Simulation summary

tetragonal ScSiB in I4₁md by PBEsol => calculated density 3.69 g/cm³, DOS at EF 0.05 per eV per atom
rhombohedral In₃Pt₃PdMg in R3̄m by PBEsol => calculated density 13.02 g/cm³, DOS at EF 0.36 per eV per atom
rock-salt BaS in Fm-3m by vdW-DF-cx => calculated density 4.41 g/cm³, formation energy ΔEcp relative to the most competing phases -296 meV per atom; vs measured: density 4.25 g/cm³
orthorhombic SnThH in Cmcm by r2SCAN => calculated density 9.74 g/cm³, atomization energy per atom 4.40 eV/atom, DOS at EF 0.56 per eV per atom
trigonal Pt₂PaCaP₂ in P3̄m1 by PBEsol => calculated density 10.51 g/cm³, DOS at EF 0.82 per eV per atom
cubic In₃LaTe₄ in Pm3̄m by r2SCAN+rVV10 => calculated density 6.33 g/cm³, formation energy ΔEcp relative to the most competing phases 115 meV per atom, atomization energy per atom 3.54 eV/atom, DOS at EF 0.43 per eV per atom
ScCu4Ga in Cmmm by r2SCAN => calculated density 7.25 g/cm³, formation energy ΔEcp relative to the most competing phases 20 meV per atom, atomization energy per atom 4.00 eV/atom, DOS at EF 0.47 per eV per atom
KCaAlF6 in P312 by r2SCAN => calculated density 2.55 g/cm³, atomization energy per atom 5.11 eV/atom
Sn4P3 in R-3m by r2SCAN => calculated density 5.78 g/cm³, formation energy ΔEcp relative to the most competing phases 14 meV per atom, atomization energy per atom 3.32 eV/atom, DOS at EF 0.24 per eV per atom; vs measured: density 5.87 g/cm³ (As3Sn4 type, X-ray diffraction)
monoclinic NbO₂F in Cm by r2SCAN => calculated density 3.64 g/cm³, atomization energy per atom 6.30 eV/atom; vs measured: NbO2F (Pm-3m): density 4 g/cm³
BaTi2Se4 in P2/m by PBEsol => calculated density 5.24 g/cm³, DOS at EF 0.74 per eV per atom
orthorhombic BiSrBaSb₂ in Imm2 by r2SCAN+rVV10 => calculated density 6.44 g/cm³, formation energy ΔEcp relative to the most competing phases 15 meV per atom, atomization energy per atom 3.43 eV/atom, DOS at EF 0.41 per eV per atom
Mo4Ni3Al5B4 in Pmmm by r2SCAN => calculated density 6.68 g/cm³, formation energy ΔEcp relative to the most competing phases 46 meV per atom, atomization energy per atom 5.48 eV/atom, DOS at EF 0.35 per eV per atom
Na2TlSbS4 in P-421c by r2SCAN+rVV10 => calculated density 4.25 g/cm³, formation energy ΔEcp relative to the most competing phases -15 meV per atom, atomization energy per atom 3.24 eV/atom
hexagonal BeTiB in P6̄m2 by r2SCAN => calculated density 3.86 g/cm³, formation energy ΔEcp relative to the most competing phases 101 meV per atom, atomization energy per atom 5.47 eV/atom, DOS at EF 0.35 per eV per atom
tetragonal Ag₂Lu in I4/mmm by r2SCAN => calculated density 10.78 g/cm³, atomization energy per atom 3.67 eV/atom, DOS at EF 0.32 per eV per atom
Ti2AlB2 in P-6m2 by r2SCAN => calculated density 3.99 g/cm³, formation energy ΔEcp relative to the most competing phases 19 meV per atom, atomization energy per atom 5.88 eV/atom, DOS at EF 0.28 per eV per atom
tetragonal Be₂CaSi₂ in I4/mmm by PBEsol => calculated density 2.58 g/cm³, DOS at EF 0.21 per eV per atom
monoclinic Mo₂AlLiO₈ in C2 by r2SCAN => calculated density 2.13 g/cm³, formation energy ΔEcp relative to the most competing phases 52 meV per atom, atomization energy per atom 5.63 eV/atom; vs measured: Mo2AlLiO8 (P-1): density 3.9 g/cm³ (single crystal)
Ti2PTe2 in R-3m by r2SCAN => calculated density 5.52 g/cm³, formation energy ΔEcp relative to the most competing phases -9 meV per atom, atomization energy per atom 4.49 eV/atom, DOS at EF 0.39 per eV per atom
orthorhombic BiOI in Pnma by r2SCAN+rVV10 => calculated density 7.64 g/cm³, formation energy ΔEcp relative to the most competing phases 96 meV per atom, atomization energy per atom 3.28 eV/atom; vs measured: BiOI (P4/nmm): density 7.92 g/cm³
orthorhombic ScSeI in Pmmn by r2SCAN+rVV10 => calculated density 4.51 g/cm³, formation energy ΔEcp relative to the most competing phases -3 meV per atom, atomization energy per atom 4.53 eV/atom
monoclinic Sb₃O₄Cl in P2/c by r2SCAN+rVV10 => calculated density 5.42 g/cm³, formation energy ΔEcp relative to the most competing phases -5 meV per atom, atomization energy per atom 4.06 eV/atom
orthorhombic HgCu₂S₃ in Imm2 by r2SCAN => calculated density 5.94 g/cm³, formation energy ΔEcp relative to the most competing phases 44 meV per atom, DOS at EF 0.61 per eV per atom
monoclinic TaBa₂TlO₆ in C2/m by r2SCAN => calculated density 8.40 g/cm³, formation energy ΔEcp relative to the most competing phases -38 meV per atom, atomization energy per atom 5.79 eV/atom
MgNiSn in F-43m by r2SCAN => calculated density 6.01 g/cm³, formation energy ΔEcp relative to the most competing phases 26 meV per atom, atomization energy per atom 3.46 eV/atom, DOS at EF 0.50 per eV per atom
orthorhombic BiI₂Cl in Immm by r2SCAN+rVV10 => calculated density 5.32 g/cm³, formation energy ΔEcp relative to the most competing phases 37 meV per atom, atomization energy per atom 2.40 eV/atom
tetragonal Pd₂MgNaSb₂ in P4̄m2 by r2SCAN => calculated density 6.51 g/cm³, formation energy ΔEcp relative to the most competing phases 93 meV per atom, atomization energy per atom 3.20 eV/atom, DOS at EF 0.50 per eV per atom
tetragonal LuOBr in P4/nmm by optB86b-vdW => calculated density 7.64 g/cm³, formation energy ΔEcp relative to the most competing phases 18 meV per atom
trigonal PaLa₂RbO₆ in P3̄m1 by r2SCAN => calculated density 6.91 g/cm³, formation energy ΔEcp relative to the most competing phases 11 meV per atom, atomization energy per atom 6.71 eV/atom
cubic CdLu₂S₄ in Fd3̄m by r2SCAN+rVV10 => calculated density 5.87 g/cm³, formation energy ΔEcp relative to the most competing phases -24 meV per atom, atomization energy per atom 5.18 eV/atom; vs measured: density 5.91 g/cm³ (spinel, X-ray density)
cubic AgNaTe₆ in Pm3̄m by r2SCAN+rVV10 => calculated density 6.40 g/cm³, formation energy ΔEcp relative to the most competing phases 41 meV per atom, atomization energy per atom 2.63 eV/atom, DOS at EF 0.36 per eV per atom